intermetallic LiNbPt2 in P4/mmm, (001)-plane biaxial strain: -1% / r²SCAN / out-of-plane strain ε_⊥ for the (001) orientation: 1.360 %
Sc2STe2 in R-3m, +1.6% biaxial strain in the (0001) plane / rev-vdW-DF2 / density of states within about 0.2 eV of the Fermi energy: 0.139 states/eV per atom / energy relative to the unstrained structure: 3.201 meV/atom / ⟨σ_∥⟩ (tension positive): 1.376 GPa
Ag2Bi2ZrO4Se2 in I4/mmm, +1.5% biaxial strain in the (001) plane, other dimensions held / HSE06 / lowest photon energy hν with α ≥ 10 μm⁻¹: 2.244 eV / R(589 nm): 33.19 % / refractive index n (λ = 589 nm): 3.693 / refractive index n (λ = 193 nm): 1.868 / extinction coefficient at 193 nm: 1.834
V3Cr3Sb2 (vanadium chromium antimonide) in R32 / SevenNet-l3i5 (machine-learned potential) / atomic volume: 14.0 Å3/atom
intermetallic Pt2Cu2Ga in R-3m / PBEsol / atomic volume: 13.7 Å3/atom
Sn3Si5C8 in P3m1, at 1.5 GPa / r2SCAN+rVV10 / atomic volume: 12.9 Å3/atom
OsO4 in C2/c, at 1.5 GPa / GW (G0W0@r2SCAN) / lowest photon energy hν with α ≥ 10 μm⁻¹: 6.456 eV / R(589 nm): 11.70 % / refractive index n (λ = 589 nm): 2.039 / extinction coefficient at 589 nm: 0.000 / refractive index n (λ = 193 nm): 3.281 / extinction coefficient at 193 nm: 0.098
intermetallic La3Mg4Y in P4/mmm / PBEsol / bulk modulus B_0: 38 GPa
ordered Cd0.6Zn0.4S0.2Te0.8 in Cm / PET-OMAD-S (machine-learned potential) / formation energy: -0.43 eV/atom
NiVCl4I2 in C2/m / rVV10 / formation energy: -0.96 eV/atom
VCrIr10 in Imm2 / r²SCAN / formation energy: -0.18 eV/atom
Cu2MnHfS4 in I-42m, +2% biaxial strain in the (010) plane / HSE06 / calculated E_g: 2.62 eV